Simulation summary

The silicon–vacancy complex (Si_Ga–V_O) in monoclinic GaInO4Zn [P2/m] (Ga and Zn ordered in rows, charge +1, C1 but nearly Cs symmetry, atom: the defect's Si, with 4 O as neighbours) was studied in r2SCAN meta-GGA, where its Einstein frequency along the stiffest axis (all other atoms fixed) equals 655 cm⁻¹, its Einstein-oscillator wavenumber ν̃_E for one atom vibrating along its second-stiffest axis in an otherwise rigid lattice equals 634 cm⁻¹ and its lowest vibrational wavenumber from the single-atom partial Hessian (all other atoms frozen) equals 615 cm⁻¹.
an isolated pair of neutral H and W atoms (lowest electronic state found, head-on collision, by centre-of-mass energy) was studied in scalar-relativistic CCSD(T) (remark: not checked against measurements; lacks spin-orbit coupling, which matters here), where its distance of closest approach r0 at E = 1 eV equals 1.194 Å, its distance of closest approach r0 at E = 3 eV equals 1.118 Å, its distance of closest approach r0 at E = 10 eV equals 0.960 Å, its distance of closest approach r0 at E = 30 eV equals 0.762 Å and its distance of closest approach r0 at E = 100 eV equals 0.543 Å.
Within ωB97M-V//ωB97X-D3(BJ), the product complex of the gas-phase protolysis Mo(N(CH3)2)4 + CH3OH → Mo(N(CH3)2)3(CH3O) + HN(CH3)2 (spin multiplicity 1) (remark: not checked against measurements) is found to have a H − H(separated reactants) at 298 K of -57.6 kJ/mol.
Iridium substituting for germanium (Ir_Ge) in zinc-blende Ge0.5Si0.5 was studied in r²SCAN with HSE06 band edges, where its E_ZPL (electron capture, initial charge +1) equals 0.74 eV.
interstitial H in non-crystalline In2O3 (mean value over samples) was studied in DD-PBE0 (remark: a learned potential made the glass; the activation energy is too high, to judge by measurements), where its activation energy for long-range migration out of the deepest trap site, charge +1 equals 1.35 eV.
Si substituting for Co at the coincidence interface of B20 CoSi(001) with Ta-terminated WC-type TaN(0001) (Γ = 1/1.54 nm⁻² (antisite atoms), 8:21 surface-cell registry, azimuthal rotation 0°, TaN strained -0.5% and -1.5%) was studied in RPBE (remark: the same calculation in r2SCAN missed its lab check; an idealized interface, with no sites tried inside the TaN; the interface was relaxed in a higher electronic state; the host has moments that may be an artifact; the conductor would break within itself first), where its negative of the Rice–Wang embrittling potency for an antisite atom on the TaN fracture surface equals -0.85 eV.
the reaction SiHN(C(CH3)(NCH3))(CH3)* → SiN(C(CH3)(NCH3))(CH3)* + H* on Sc/Si-terminated ScSi(010) (axes c < a < b) was studied in optB88-vdW//rev-vdW-DF2 (remark: the same calculation in rev-vdW-DF2 missed its lab check; the program warned about an electronic state), where its activation energy from the adsorbed reactant equals 0.42 eV.
hexagonal Cu3P was studied in optB88-vdW//rev-vdW-DF2 (remark: not checked against measurements), where its ΔGf(200 °C) in the harmonic approximation, relative to solid Cu and black P equals -0.027 eV atom⁻¹, its ΔGf(300 °C) in the harmonic approximation, relative to solid Cu and black P equals -0.036 eV atom⁻¹ and its ΔGf(400 °C) in the harmonic approximation, relative to solid Cu and black P equals -0.044 eV atom⁻¹.
Within PBEsol on HSE06 geometries, the silicon–vacancy complex (Si_Al–V_O) in sapphire (Al2O3) (charge -2, spin 1/2, about C1 symmetry, nucleus: O with 3 Al at 1.76 to 1.83 Å, 2.74 Å from the atom with the most spin) is found to have a ¹⁷O hyperfine coupling (Axx + Ayy + Azz)/3 of -54.9 MHz, a uniaxial hyperfine constant b of the oxygen-17 nucleus (A∥ = a + 2b) of -7.73 MHz, a ¹⁷O quadrupolar coupling constant CQ of 2.74 MHz and an atomic spin population (Voronoi partitioning) of 0.069 electrons.
tetragonal BeTa2 [I4/mcm] was studied in TASK (remark: not checked against measurements), where its G/A (ballistic) across (001) equals 0.690 ×10¹⁵ S/m², its G/A (ballistic) across (100) equals 0.534 ×10¹⁵ S/m², its G/A (ballistic) across (110) equals 0.551 ×10¹⁵ S/m², its G/A (ballistic) across (101) equals 0.660 ×10¹⁵ S/m², its G/A (ballistic) across (111) equals 0.640 ×10¹⁵ S/m² and its direction-averaged specific Sharvin conductance equals 0.611 ×10¹⁵ S/m².
Within DD-PBE0 on r²SCAN+rVV10 geometries, rutile TiO2 with 1 Mg for Ti and 1 O vacancy in 8 formula units (lowest arrangement found, (110) film at -2% biaxial strain, space group Cm) (remark: not checked against measurements; for one orientation of the dopants) is found to have a theoretical VBM–CBM gap of 3.80 eV.
the vapor-phase conversion of Ga(CH3)3 and SiH2Cl2 into GaH(CH3)2 and SiHCl2CH3 by exchange of ligands was studied in ωB97X-D3(BJ), where its entropy of activation at 298 K and 1 bar (singlet pathway, from separated reactants) equals -183.3 J/(mol K) and its zero-point energy of the singlet transition state relative to the separated reactants equals 11.2 kJ/mol.
Within DFT-LDA, Al0.75Sc0.25N, layered hexagonal, buckling suppressed by constraint, Y dopant on 8.33% of cation sites (0% biaxial strain relative to the wurtzite phase's (0001) plane, one Al32Sc12Y4N48 SQS cell) (remark: not checked against measurements) is found to have a ΔE relative to the wurtzite film of 228.7 meV per formula unit.
InBr3 sublimation as In2Br6 vapor (2 formula units per gas molecule) (layered C2/m phase, primitive cell with Z = 2) was studied in r²SCAN+rVV10//rev-vdW-DF2 (remark: the same calculation in rev-vdW-DF2 missed its lab check on differences between like compounds; the volume may be wrong, to judge by measurements), where its E_sub (no ZPE or thermal corrections) equals 188.6 kJ/mol and its solid-to-gas enthalpy change at 298 K equals 183.8 kJ/mol.
Within PBEsol on rescaled r²SCAN geometries, an added oxygen atom in amorphous Ta50Si20N30 (averaged over supercells, no ZPE correction) (remark: not checked against measurements; the glass itself settled at a site, which makes this unsure; for H in metallic glasses such barriers are mostly above the measured ones; a learned potential made the glass) is found to have a diffusion activation energy ED of 2.16 eV.
A free-standing 0.83 nm diameter [2-1-10] nanowire of MoP [P-6m2] (12 atoms per repeat, as Mo6P6, 300 K, current along the wire) was studied in r2SCAN meta-GGA (remark: not checked against measurements; magnetic here, unlike the bulk, perhaps spuriously; functionals differ widely on its moments), where its ballistic Landauer conductance at μ − EF = -0.2 eV equals 4.80 G₀, its ballistic Landauer conductance at μ − EF = -0.1 eV equals 3.20 G₀, its ballistic Landauer conductance at μ − EF = +0.1 eV equals 4.12 G₀ and its ballistic Landauer conductance at μ − EF = +0.2 eV equals 3.77 G₀.